Calculated properties

CrSBr [P42/mmc], transition: Curie
functional: PBE force theorem
Curie-Weiss temperature by the force theorem: 147 K